DFT results

## KIrSe2 [P-3m1]
GAM results
remark: without LO-TO splitting
top optical phonon: 193 cm-1